Calculated properties

Compound; Symmetry; Functional; Magnetic moment [Bohr magnetons per atom]
LiUIBr4; C2/m; r2SCAN+U; 0.00
Sr8P5; C2/m; r2SCAN+rVV10; 0.07